{"compound": "In5Te2Se2S", "space_group": "R3m", "method": "r2SCAN meta-GGA", "electronic density of states near the Fermi level (within about 0.4 eV) [states/eV per atom]": 0.369}
{"compound": "Sn5Ge3Te4", "space_group": "Cm", "method": "SCAN+rVV10", "volume per atom [Å^3/atom]": 32}